Relaxed structures from a DFT study of Au on Ga's site at the As core of the 90° Shockley partial in GaAs (F-43m)

They can include metastable forms and reference structures, such as a clean host or a free molecule. Learned potentials proposed many of the starting structures, and made any amorphous part.

The defect in the dipole's cell (As288AuGa287, charge -1, net moment 1 μB), relaxed in r2SCAN:
576
Lattice="19.6274 -19.6999 0.0151 21.968 19.6999 -0.0305 0 0 16.0337" pbc="T T T"
As 20.429 -16.825 0.01
Ga 22.722 -15.996 0.009
As 15.68 -13.528 0.01
As 22.625 -13.54 0.006
Ga 18.003 -12.709 0.011
As 10.982 -10.243 0.022
As 17.973 -10.249 0.006
Ga 20.295 -9.434 0.003
As 20.333 -6.976 0.001
Ga 8.594 -6.111 0.017
As 8.501 -3.656 0.016
As 22.776 -3.694 -0.005
As 29.555 -3.743 0
Ga 3.803 -2.863 0.014
Ga 18.198 -2.869 -0.004
As 18.541 -0.425 -0.003
Ga 1.099 0.416 0.021
As 35.442 2.83 0.005
As 21.147 2.87 -0.006
Ga 16.643 3.748 -0.002
Ga 23.477 3.709 -0.008
Ga 37.753 3.713 -0.011
As 30.601 6.122 0.034
As 16.71 6.183 0.004
As 23.583 6.165 -0.003
Ga 12.15 6.952 -0.01
Ga 19.002 6.99 -0.002
Ga 25.91 6.985 0.003
Ga 32.939 6.968 0.001
As 12.146 9.37 0.009
As 19.02 9.437 0.002
As 25.945 9.445 -0.001
Ga 14.426 10.2 0.035
Ga 21.315 10.265 -0.006
Ga 28.27 10.269 0.011
As 21.273 12.721 -0.011
As 28.244 12.732 -0.006
Ga 16.691 13.459 0.002
Ga 23.575 13.547 -0.013
As 23.465 16.001 -0.022
Ga 18.835 16.797 -0.02
Ga 29.531 -6.209 0.069
As 3.441 -0.414 0.078
Ga 7.907 0.397 0.057
Ga 30.585 3.638 0.091
As 14.418 12.64 0.087
Ga 31.863 -3.023 0.211
Ga 13.892 0.612 0.266
As 32.427 -0.627 0.729
Ga 11.647 0.604 1.3
As 34.721 -0.617 1.744
As 12.243 -3.566 1.85
Ga 12.18 -6.046 1.941
As 28.79 -0.467 1.946
Ga 24.337 0.425 1.924
As 10.972 2.923 1.893
Ga 8.709 7.01 1.941
As 16.979 -16.815 2.013
Ga 19.284 -15.985 2.016
As 19.171 -13.532 2.012
As 26.049 -13.507 1.986
Ga 14.471 -12.741 2.016
Ga 21.478 -12.715 2.008
As 14.468 -10.258 2.008
As 21.443 -10.26 2.005
As 28.31 -10.26 1.984
Ga 30.624 -9.518 2.005
Ga 9.817 -9.381 2.03
Ga 16.804 -9.432 2.012
Ga 23.747 -9.434 2.001
As 30.614 -7.091 2.046
As 16.845 -6.964 2.016
As 23.772 -6.982 1.999
As 9.829 -6.89 2.016
Ga 19.184 -6.153 2.006
Ga 26.08 -6.179 1.986
As 5.02 -3.666 2.026
As 19.313 -3.693 2.012
As 26.171 -3.718 1.992
Ga 35.098 -3.04 2.01
Ga 21.653 -2.86 1.995
Ga 28.477 -2.931 2.002
Ga 14.69 -2.811 1.975
As 21.98 -0.411 1.98
Ga 17.507 0.408 2.028
Ga 39.265 0.431 1.973
As 4.237 2.872 1.998
As 17.721 2.866 2.002
As 24.64 2.876 1.986
Ga 34.15 3.577 2.01
Ga 20.023 3.697 2.001
Ga 27.01 3.684 1.999
Ga 6.493 3.753 1.959
Ga 13.219 3.801 1.973
As 34.1 6.08 1.996
As 13.281 6.213 2.012
As 20.129 6.153 2.002
As 27.086 6.153 2.003
Ga 15.578 6.977 2.013
Ga 22.435 6.989 2.002
Ga 29.434 6.957 2.044
As 15.585 9.412 2.031
As 22.47 9.448 2.001
As 29.461 9.443 2.016
Ga 17.871 10.236 2.012
Ga 24.782 10.279 2.001
As 17.839 12.684 2.015
As 24.756 12.739 1.995
Ga 20.117 13.523 2.001
Ga 27.074 13.575 2.001
As 19.997 15.977 1.984
Ga 22.275 16.818 1.981
As 21.951 19.275 1.986
Ga 32.895 -6.309 2.126
Ga 7.342 -2.79 2.063
As 15.217 -0.404 2.056
Ga 4.644 0.424 2.064
As 31.706 2.778 2.139
As 32.848 -3.873 2.24
As 7.027 -0.338 2.201
Ga 31.034 0.398 2.457
As 11.759 -0.364 3.631
Ga 11.194 -2.75 3.912
As 38.068 -0.429 3.916
Ga 27.648 0.41 3.9
Ga 35.683 0.413 3.882
Ga 9.861 3.797 3.922
As 9.849 6.227 3.939
As 20.438 -16.823 4.018
Ga 22.731 -15.994 4.02
As 15.675 -13.541 4.015
As 22.62 -13.544 4.013
Ga 17.999 -12.718 4.013
Ga 24.914 -12.722 4.005
As 10.981 -10.256 4.027
As 17.973 -10.259 4.011
As 24.869 -10.276 4.004
Ga 27.167 -9.478 3.993
Ga 13.306 -9.383 4.004
Ga 20.293 -9.442 4.008
As 20.329 -6.984 4.006
As 27.157 -7.044 3.997
As 13.325 -6.895 3.981
Ga 29.468 -6.336 4.015
Ga 22.643 -6.155 4
Ga 15.684 -6.109 4.018
Ga 8.672 -5.995 4.027
As 29.453 -3.916 3.999
As 36.23 -3.771 4.035
As 22.765 -3.699 3.998
As 15.783 -3.643 4.027
As 8.699 -3.489 4.03
Ga 3.778 -2.875 4.019
Ga 18.168 -2.85 4.014
Ga 25.082 -2.877 3.993
As 3.438 -0.42 4.017
As 25.35 -0.421 3.969
Ga 1.121 0.422 3.996
Ga 14.061 0.383 4.046
Ga 20.88 0.419 4.019
As 28.147 2.838 4.024
As 14.295 2.851 3.956
As 21.158 2.871 4.002
As 35.411 2.859 3.998
As 7.575 2.995 3.988
Ga 16.586 3.677 4.002
Ga 23.489 3.705 3.994
Ga 37.749 3.7 3.979
As 16.687 6.131 4.014
As 23.596 6.168 4
Ga 12.142 7.005 4.004
Ga 18.984 6.957 4.007
Ga 25.923 7.002 4.001
Ga 32.939 6.95 4.009
As 12.133 9.429 4.012
As 19.014 9.41 4.01
As 25.966 9.47 4.001
Ga 14.439 10.188 4.041
Ga 21.307 10.251 4.007
Ga 28.298 10.311 4.011
As 21.272 12.707 4.005
As 28.304 12.794 4
Ga 16.689 13.477 4.024
Ga 23.57 13.536 3.999
As 23.449 15.989 3.988
Ga 18.842 16.817 3.983
As 18.53 -0.408 4.073
Ga 30.568 3.617 4.134
As 30.595 6.106 4.074
As 14.429 12.618 4.088
Ga 31.664 -3.049 4.245
Ga 8.069 0.606 4.287
As 31.15 -0.638 4.774
Ga 10.309 0.595 5.324
As 28.847 -0.615 5.761
As 34.769 -0.482 5.93
Ga 39.242 0.419 5.93
As 10.942 2.915 5.903
As 16.955 -16.824 6.017
Ga 19.269 -15.997 6.02
As 19.16 -13.542 6.021
As 26.046 -13.506 6.023
Ga 14.507 -12.7 6.019
Ga 21.47 -12.724 6.018
As 21.433 -10.269 6.015
As 28.31 -10.263 5.998
As 14.485 -10.232 6.005
Ga 30.615 -9.491 6.029
Ga 9.817 -9.385 6.03
Ga 16.818 -9.423 6.013
Ga 23.736 -9.445 6.007
As 30.606 -7.061 6.013
As 16.855 -6.965 6.007
As 23.752 -6.996 6.006
As 9.828 -6.895 6.028
Ga 19.19 -6.153 6.008
Ga 26.058 -6.207 6.003
Ga 12.177 -6.049 6.007
As 26.129 -3.757 6.007
As 4.995 -3.696 6.015
As 19.322 -3.698 6.006
As 12.231 -3.563 6.005
Ga 28.43 -3.025 5.992
Ga 21.66 -2.866 6.007
Ga 35.068 -2.95 6.022
Ga 7.303 -2.809 6.013
As 21.994 -0.418 6.015
Ga 24.313 0.438 5.997
As 4.233 2.877 6.013
As 17.701 2.861 6.013
As 24.624 2.886 6.007
Ga 13.238 3.694 5.966
Ga 20.017 3.685 6.005
Ga 26.975 3.716 5.997
Ga 34.23 3.691 6.04
Ga 6.499 3.755 6.017
As 13.265 6.139 5.984
As 20.125 6.145 6.012
As 27.075 6.176 6.011
As 34.153 6.156 6.012
Ga 8.713 7 5.961
Ga 15.557 6.951 6.018
Ga 22.434 6.977 6.006
Ga 29.42 6.984 6.048
As 15.576 9.393 6.041
As 22.468 9.436 6.01
As 29.456 9.46 6.022
Ga 17.867 10.216 6.014
Ga 24.78 10.263 6.007
As 17.838 12.662 6.016
As 24.747 12.721 6.003
Ga 20.112 13.528 6.007
Ga 27.063 13.552 5.999
As 19.998 15.986 5.992
Ga 22.279 16.826 5.992
As 21.968 19.286 5.966
Ga 32.897 -6.298 6.098
Ga 14.646 -2.784 6.056
As 6.747 -0.401 6.093
Ga 4.466 0.414 6.055
Ga 17.332 0.416 6.071
As 32.857 -3.86 6.179
As 14.938 -0.336 6.198
As 31.904 2.827 6.154
Ga 32.541 0.439 6.471
As 10.198 -0.388 7.636
Ga 10.815 -2.773 7.912
As 25.515 -0.42 7.935
Ga 27.902 0.445 7.891
Ga 35.919 0.387 7.888
Ga 9.874 3.764 7.923
As 20.428 -16.826 8.027
Ga 22.721 -15.997 8.026
As 15.678 -13.53 8.027
As 22.624 -13.541 8.022
Ga 18.001 -12.71 8.027
Ga 24.908 -12.68 8.015
As 17.97 -10.25 8.023
As 10.982 -10.244 8.038
As 24.881 -10.238 8.013
Ga 13.316 -9.411 8.014
Ga 20.292 -9.436 8.02
Ga 27.188 -9.437 8.005
As 20.324 -6.977 8.018
As 27.201 -6.99 8
As 13.357 -6.939 7.99
Ga 22.642 -6.155 8.014
Ga 29.51 -6.203 7.991
Ga 8.595 -6.111 8.034
Ga 15.708 -6.14 8.016
As 36.216 -3.801 8.009
As 8.502 -3.656 8.033
As 15.837 -3.685 8.011
As 22.771 -3.694 8.014
As 29.545 -3.739 8.04
Ga 3.803 -2.864 8.032
Ga 18.198 -2.87 8.016
Ga 25.097 -2.869 8.015
As 18.541 -0.426 8.017
As 38.217 -0.438 7.967
Ga 1.099 0.415 8.039
Ga 20.863 0.419 8.001
As 35.44 2.827 8.023
As 7.629 2.874 7.997
As 21.147 2.869 8.013
As 28.184 2.883 7.975
As 14.362 2.994 8.009
Ga 16.644 3.747 8.017
Ga 23.477 3.709 8.011
Ga 37.751 3.711 8.005
As 30.602 6.119 8.047
As 9.843 6.194 7.957
As 16.711 6.182 8.026
As 23.584 6.165 8.016
Ga 12.147 6.953 7.982
Ga 19.003 6.989 8.017
Ga 25.911 6.985 8.019
Ga 32.939 6.968 8.017
As 12.141 9.373 7.986
As 19.02 9.436 8.024
As 25.945 9.445 8.017
Ga 14.423 10.199 8.041
Ga 21.315 10.265 8.014
Ga 28.271 10.269 8.028
As 21.274 12.72 8.014
As 28.245 12.732 8.012
Ga 16.674 13.456 8.011
Ga 23.575 13.546 8.008
As 23.466 16.001 7.997
Ga 18.835 16.795 8
As 3.441 -0.415 8.094
Ga 7.907 0.396 8.073
Ga 30.586 3.634 8.101
As 14.392 12.638 8.094
Ga 31.855 -3.024 8.242
Ga 13.892 0.613 8.287
As 32.418 -0.626 8.752
Ga 11.646 0.606 9.317
As 34.714 -0.625 9.761
As 30.563 -7.126 9.926
As 12.244 -3.565 9.867
Ga 24.34 0.424 9.949
As 10.971 2.926 9.911
As 16.977 -16.817 10.029
Ga 19.283 -15.986 10.032
As 19.169 -13.534 10.028
As 26.045 -13.514 10.002
Ga 14.473 -12.738 10.033
Ga 21.477 -12.717 10.024
As 14.469 -10.257 10.026
As 21.441 -10.263 10.02
As 28.308 -10.272 9.998
Ga 30.619 -9.517 9.988
Ga 9.818 -9.38 10.047
Ga 16.805 -9.431 10.03
Ga 23.746 -9.436 10.021
As 16.846 -6.964 10.035
As 23.772 -6.984 10.012
As 9.829 -6.89 10.033
Ga 19.185 -6.153 10.027
Ga 26.09 -6.182 10.015
Ga 12.181 -6.046 9.959
As 5.02 -3.666 10.044
As 19.314 -3.693 10.032
As 26.189 -3.72 10.01
Ga 35.077 -3.053 10.027
Ga 21.654 -2.862 10.017
Ga 14.69 -2.81 9.994
As 21.983 -0.412 10
As 28.795 -0.436 9.951
Ga 17.507 0.409 10.047
Ga 39.261 0.429 9.991
As 4.235 2.868 10.015
As 17.721 2.866 10.021
As 24.643 2.875 10.003
Ga 34.152 3.583 10.027
Ga 6.491 3.748 9.975
Ga 20.023 3.697 10.02
Ga 27.012 3.682 10.014
Ga 13.213 3.817 9.987
As 34.103 6.084 10.012
As 13.267 6.233 10.022
As 20.129 6.153 10.021
As 27.088 6.152 10.017
Ga 8.704 7.005 9.956
Ga 15.57 6.985 10.028
Ga 22.435 6.988 10.02
As 15.571 9.419 10.047
As 22.469 9.447 10.02
As 29.463 9.442 10.032
Ga 17.858 10.239 10.028
Ga 24.782 10.277 10.019
As 17.815 12.687 10.032
As 24.756 12.737 10.014
Ga 20.1 13.521 10.018
Ga 27.075 13.574 10.019
As 19.993 15.976 10.004
Ga 22.273 16.815 9.999
As 21.948 19.272 10.002
Ga 32.822 -6.318 10.135
Ga 28.494 -2.898 10.065
Ga 7.342 -2.79 10.08
As 15.216 -0.402 10.077
Ga 4.643 0.422 10.081
Ga 29.436 6.955 10.059
As 7.028 -0.338 10.218
As 31.711 2.792 10.153
As 32.826 -3.881 10.269
Ga 31.03 0.421 10.479
As 11.758 -0.362 11.649
Ga 11.194 -2.748 11.929
As 38.063 -0.431 11.933
Ga 27.657 0.419 11.92
Ga 35.677 0.411 11.899
Ga 9.86 3.802 11.94
As 20.433 -16.828 12.035
Ga 22.727 -16.002 12.037
As 22.613 -13.554 12.029
As 15.676 -13.541 12.032
Ga 18 -12.718 12.03
Ga 24.906 -12.737 12.022
As 10.983 -10.253 12.043
As 17.975 -10.259 12.028
As 24.859 -10.297 12.02
Ga 27.158 -9.49 12.006
Ga 13.307 -9.381 12.021
Ga 20.296 -9.442 12.026
As 27.16 -7.085 11.987
As 20.337 -6.985 12.024
As 13.327 -6.894 11.999
Ga 22.656 -6.159 12.019
Ga 15.686 -6.108 12.036
Ga 8.673 -5.995 12.044
As 29.448 -3.926 12.001
As 22.773 -3.702 12.016
As 15.784 -3.643 12.045
As 8.699 -3.489 12.047
Ga 3.777 -2.876 12.036
Ga 18.169 -2.85 12.032
Ga 25.095 -2.887 12.009
As 3.437 -0.422 12.034
As 25.361 -0.425 11.987
Ga 1.119 0.418 12.012
Ga 20.882 0.418 12.037
As 28.15 2.846 12.042
As 14.288 2.864 11.972
As 21.16 2.871 12.019
As 35.41 2.859 12.014
As 7.574 2.995 12.005
Ga 16.582 3.683 12.018
Ga 23.492 3.704 12.012
Ga 37.748 3.7 11.995
As 16.679 6.137 12.03
As 9.846 6.23 11.956
As 23.597 6.167 12.018
Ga 12.132 7.034 12.02
Ga 18.977 6.96 12.023
Ga 25.925 6.997 12.019
Ga 32.941 6.955 12.026
As 19.005 9.413 12.026
As 12.107 9.458 12.029
As 25.968 9.466 12.019
Ga 21.301 10.25 12.023
Ga 28.299 10.31 12.027
As 21.264 12.706 12.019
As 28.305 12.793 12.017
Ga 16.647 13.475 12.039
Ga 23.564 13.534 12.014
As 23.448 15.988 12.005
Ga 18.832 16.814 11.999
Au 29.566 -6.425 12.056
As 36.218 -3.771 12.052
As 18.532 -0.408 12.09
Ga 14.058 0.393 12.063
As 30.597 6.11 12.091
Ga 14.416 10.199 12.057
As 14.376 12.626 12.104
Ga 30.572 3.623 12.153
Ga 31.617 -3.022 12.26
Ga 8.069 0.607 12.305
As 31.156 -0.599 12.8
Ga 10.309 0.597 13.342
As 28.86 -0.59 13.788
As 34.763 -0.479 13.95
Ga 39.241 0.419 13.945
As 10.941 2.919 13.92
As 16.955 -16.824 14.034
Ga 19.268 -15.997 14.037
As 19.161 -13.541 14.038
As 26.046 -13.509 14.041
Ga 14.511 -12.694 14.035
Ga 21.471 -12.724 14.036
As 21.436 -10.268 14.033
As 28.316 -10.263 14.014
As 14.488 -10.228 14.022
Ga 9.818 -9.385 14.047
Ga 16.821 -9.421 14.03
Ga 23.742 -9.445 14.021
As 16.861 -6.963 14.024
As 23.778 -6.996 14.022
As 9.828 -6.895 14.045
Ga 19.196 -6.152 14.026
Ga 26.107 -6.214 13.995
Ga 12.177 -6.048 14.023
As 26.155 -3.761 14.018
As 4.995 -3.696 14.032
As 19.325 -3.698 14.022
As 12.231 -3.563 14.021
Ga 28.455 -3.009 13.962
Ga 35.049 -2.952 14.036
Ga 21.665 -2.868 14.021
Ga 7.303 -2.809 14.03
As 21.998 -0.419 14.031
Ga 24.32 0.435 14.01
As 4.232 2.875 14.03
As 17.699 2.863 14.027
As 24.626 2.885 14.024
Ga 13.233 3.711 13.983
Ga 20.017 3.686 14.02
Ga 26.98 3.711 14.019
Ga 6.499 3.753 14.035
As 20.123 6.146 14.026
As 13.254 6.158 14.004
As 27.077 6.172 14.031
As 34.158 6.166 14.029
Ga 8.711 7.005 13.979
Ga 15.549 6.959 14.035
Ga 22.433 6.977 14.021
As 22.466 9.436 14.024
As 29.456 9.46 14.04
Ga 17.857 10.219 14.03
Ga 24.779 10.262 14.022
As 17.824 12.666 14.025
As 24.746 12.721 14.016
Ga 20.101 13.527 14.018
Ga 27.062 13.551 14.014
As 19.994 15.986 14.006
Ga 22.276 16.825 14.007
As 21.967 19.285 13.983
Ga 30.622 -9.482 14.087
Ga 32.866 -6.305 14.146
Ga 14.646 -2.782 14.071
As 6.747 -0.401 14.11
Ga 4.466 0.413 14.072
Ga 17.331 0.418 14.086
Ga 34.236 3.703 14.057
Ga 29.42 6.984 14.067
As 15.564 9.401 14.055
As 30.605 -7.094 14.167
As 32.838 -3.861 14.178
As 14.937 -0.334 14.212
As 31.911 2.85 14.178
Ga 32.543 0.466 14.493
As 10.198 -0.389 15.652
Ga 10.815 -2.773 15.928
Ga 27.913 0.437 15.908
Ga 35.923 0.391 15.899
Ga 9.874 3.767 15.941
Ga 24.909 -12.679 16.03
As 24.885 -10.236 16.03
Ga 13.316 -9.41 16.031
Ga 27.192 -9.435 16.013
As 27.217 -6.988 16.027
As 13.357 -6.939 16.006
Ga 22.655 -6.155 16.025
Ga 15.708 -6.139 16.031
As 36.216 -3.797 16.021
As 15.837 -3.685 16.025
Ga 25.102 -2.87 16.011
As 25.52 -0.421 15.952
As 38.22 -0.436 15.984
Ga 20.863 0.42 16.013
As 7.63 2.875 16.015
As 28.186 2.878 16.005
As 14.362 2.994 16.02
As 9.844 6.197 15.977
